Q: What does SCAN+rVV10 give for LuScS₂BrCl (Pmm2, orthorhombic)?
A: The energy of mixing from LuScS2Br2 and LuScS2Cl2 in the Pmm2 structure is 4.165 meV/atom.